First-principles data

| formula | symmetry | system | functional | remark | classical activation energy for hole capture at charge +2, from the CC diagram [eV] | E_b (Marcus), hole capture, q = +2 [eV] |
|---|---|---|---|---|---|---|
| monoclinic HfO2 | P21/c | As on O's site, on the O site with 4 Hf neighbours at a mean 2.20 Å, net spin 0 μB at charge +3 and 1 μB at charge +2, in a metastable form at charge +2 | HISS | it has rearranged away from the named sites; one charge is never the lowest (negative U); the host also self-traps holes; such barriers missed their lab check, and real ones can be far lower | 1.05 | 0.86 |